DFT results

LAK on r²SCAN geometries gives an O atom (bonded to 1 In, 1 Ga and 1 Zn; 2.42 Å from the defect) at interstitial H (charge -1; as a hydroxyl; nearest metals Zn at 2.5 Å, In at 2.5 Å, In at 2.7 Å, Zn at 2.7 Å and Zn at 2.8 Å) in amorphous InGaZnO4 (cooled at 270 K/ps) (remark: such values missed their lab check; a learned potential made the glass; the structure isn't a minimum in HSE06; it may ionize in a larger cell; metals trap two of the electrons, and in HSE06 such forms are almost never as stable as charge +1; includes a lasting rearrangement of the glass) a ¹⁷O quadrupole coupling constant (C_Q) of 4.75 MHz.

LAK on r²SCAN geometries gives an O atom (bonded to 1 In and 2 Ga; 3.73 Å from the defect) at an O vacancy holding one H (charge -1; as H on metal; the missing O was bonded to 2 In and 2 Ga; nearest metals In at 1.5 Å, Zn at 1.7 Å, In at 2.3 Å, Ga at 2.8 Å and Ga at 3.7 Å) in amorphous In-Ga-Zn-O (In:Ga:Zn = 4:2:3) (remark: such values missed their lab check; a learned potential made the glass; metals trap two of the electrons, and in HSE06 such forms are almost never as stable as charge +1; the sign means little, as η is near 1) a ¹⁷O quadrupole coupling constant (C_Q) of 2.97 MHz.

r2SCAN predicts that an O atom (bonded to 2 In and 1 Ga; 3.49 Å from the defect) at interstitial H (charge -1; as a hydroxyl; nearest metals Ga at 2.4 Å, Ga at 2.5 Å, Ga at 2.5 Å, Ga at 2.7 Å and In at 3.3 Å) in amorphous In-Ga-Zn-O (In:Ga:Zn = 1:3:2) (remark: such values missed their lab check; a learned potential made the glass; it may ionize in a larger cell; metals trap two of the electrons, and in HSE06 such forms are almost never as stable as charge +1) has a ¹⁷O quadrupole coupling constant (C_Q) of 2.83 MHz and a quadrupole asymmetry parameter η of 0.78.

LAK on r²SCAN geometries predicts that an O atom (bonded to 4 Ga; 3.73 Å from the defect) at interstitial H (charge +1; as a hydroxyl; nearest metals Ga at 2.2 Å, Ga at 2.3 Å, Ga at 2.6 Å, Ga at 2.9 Å and Ga at 2.9 Å) in amorphous Ga2O3 (remark: such values missed their lab check; a learned potential made the glass; includes a lasting rearrangement of the glass; the sign means little, as η is near 1) has a ¹⁷O quadrupole coupling constant (C_Q) of -1.27 MHz.

r2SCAN predicts that an O atom (bonded to 2 In and 2 Zn at 2.04 to 2.16 Å) in amorphous indium zinc oxide with an atomic In:Zn ratio of 1:3 (sample 3, generated by quenching, no defect introduced) (remark: such values missed their lab check; a learned potential made the glass) has a ¹⁷O quadrupole coupling constant (C_Q) of 2.21 MHz and a quadrupole asymmetry parameter η of 0.62.

r2SCAN predicts that an O atom (bonded to 1 In, 1 Ga and 1 Zn; 2.08 Å from the defect) at an O vacancy holding two H (charge +2; as one H on metal and a hydroxyl; the missing O was bonded to 2 In, 1 Ga and 1 Zn; nearest metals Ga at 1.8 Å, In at 2.2 Å, Zn at 2.5 Å, In at 2.5 Å and In at 3.6 Å) in amorphous In-Ga-Zn-O (In:Ga:Zn = 2:3:1) (remark: such values missed their lab check; a learned potential made the glass) has a ¹⁷O quadrupole coupling constant (C_Q) of 4.37 MHz and a quadrupole asymmetry parameter η of 0.28.

r²SCAN with semicore states gives an O atom (bonded to 2 In and 2 Zn at 1.90 to 2.21 Å) in amorphous indium zinc oxide with an atomic In:Zn ratio of 1:1 (sample 1, generated by quenching, no defect introduced) (remark: such values missed their lab check; a learned potential made the glass) a ¹⁷O quadrupole coupling constant (C_Q) of 2.75 MHz.

r2SCAN gives an O atom (bonded to 4 In at 2.10 to 2.65 Å) in amorphous In-Ga-Zn-O (In:Ga:Zn = 2:2:1) (sample 7, generated by quenching, no defect introduced) (remark: such values missed their lab check; a learned potential made the glass) a ¹⁷O quadrupole coupling constant (C_Q) of 3.36 MHz and a quadrupole asymmetry parameter η of 0.56.

HSE06 on r²SCAN geometries gives an O atom (bonded to 3 In; 3.20 Å from the defect) at interstitial H (charge -1; as a hydroxyl; nearest metals Ga at 2.3 Å, In at 2.5 Å, In at 2.5 Å, In at 2.8 Å and Ga at 2.9 Å) in amorphous In-Ga-Zn-O (In:Ga:Zn = 3:1:1) (remark: such values missed their lab check; a learned potential made the glass; it may ionize in a larger cell; metals trap two of the electrons, and in HSE06 such forms are almost never as stable as charge +1; includes a lasting rearrangement of the glass) a ¹⁷O quadrupole coupling constant (C_Q) of 5.76 MHz.

LAK on r²SCAN geometries predicts that an O atom (bonded to 4 In; 3.80 Å from the defect) at interstitial H (charge +1; as a hydroxyl; nearest metals In at 2.7 Å, In at 2.8 Å, In at 2.8 Å, Ga at 3.0 Å and In at 3.2 Å) in amorphous In-Ga oxide (In:Ga = 3:1) (remark: such values missed their lab check; a learned potential made the glass; includes a lasting rearrangement of the glass) has a ¹⁷O quadrupole coupling constant (C_Q) of 2.14 MHz.

HSE06 on r²SCAN geometries gives an O atom (bonded to 3 Ga and 1 Zn; 2.81 Å from the defect) at an O vacancy holding one H (charge +1; as H on metal; the missing O was bonded to 2 Ga and 1 Zn; nearest metals Ga at 1.8 Å, Zn at 1.9 Å, Zn at 2.5 Å, Ga at 3.2 Å and Zn at 3.6 Å) in amorphous Ga-Zn oxide (Ga:Zn = 1:2) (remark: such values missed their lab check; a learned potential made the glass; includes a lasting rearrangement of the glass) a ¹⁷O quadrupole coupling constant (C_Q) of 1.85 MHz.

HSE06 on r²SCAN geometries gives an O atom (bonded to 3 In at 2.09 to 2.15 Å) (the lower in coupling of 2 such) in amorphous In2O3 (defect-free, quenched sample 2) (remark: such values missed their lab check; a learned potential made the glass) a ¹⁷O quadrupole coupling constant (C_Q) of 4.01 MHz.

HSE06 on r²SCAN geometries predicts that an O atom (bonded to 1 In, 2 Ga and 1 Zn; 2.38 Å from the defect) at an O vacancy holding one H (charge -1; as H on metal; the missing O was bonded to 2 In and 2 Ga; nearest metals Ga at 2.0 Å, In at 2.1 Å, In at 2.2 Å, Ga at 2.2 Å and In at 3.5 Å) in amorphous In-Ga-Zn oxide (In:Ga:Zn = 3:2:1) (remark: such values missed their lab check; a learned potential made the glass; metals trap two of the electrons, and in HSE06 such forms are almost never as stable as charge +1; the sign means little, as η is near 1) has a ¹⁷O quadrupole coupling constant (C_Q) of -2.42 MHz.

LAK on r²SCAN geometries predicts that an O atom (of a hydroxyl; neighbours In at 2.25 Å (which has 6 O), In at 2.25 Å (6 O), In at 2.45 Å (5 O); H at 0.987 Å; 0.99 Å from the defect) at an O vacancy holding two H (charge +2; as one H on metal and a hydroxyl; the missing O was bonded to 3 In; nearest metals In at 2.1 Å, In at 2.1 Å, In at 2.3 Å, In at 3.4 Å and In at 3.6 Å) in amorphous indium zinc oxide with an atomic In:Zn ratio of 5:1 (remark: such values missed their lab check; a learned potential made the glass; includes a lasting rearrangement of the glass) has a ¹⁷O quadrupole coupling constant (C_Q) of -5.83 MHz and a quadrupole asymmetry parameter η of 0.68.

LAK on r²SCAN geometries predicts that an O atom (neighbours Ga at 1.88 Å (which has 5 O), Ga at 1.91 Å (5 O), In at 2.02 Å (5 O); 2.51 Å from the defect) at an O vacancy holding one H (charge -1; as H on metal; the missing O was bonded to 2 In and 2 Ga; nearest metals Ga at 1.9 Å, Ga at 2.4 Å, In at 2.5 Å, In at 2.6 Å and In at 2.7 Å) in amorphous indium gallium oxide with an atomic In:Ga ratio of 1:2 (remark: such values missed their lab check; a learned potential made the glass; metals trap two of the electrons, and in HSE06 such forms are almost never as stable as charge +1) has a ¹⁷O quadrupole coupling constant (C_Q) of 5.30 MHz and a quadrupole asymmetry parameter η of 0.08.

r2SCAN predicts that an O atom (bonded to 3 In and 1 Ga at 1.82 to 2.31 Å) in amorphous In-Ga-Zn-O (In:Ga:Zn = 2:1:2) (sample 3, generated by quenching, no defect introduced) (remark: such values missed their lab check; a learned potential made the glass) has a ¹⁷O quadrupole coupling constant (C_Q) of -2.33 MHz and a quadrupole asymmetry parameter η of 0.83.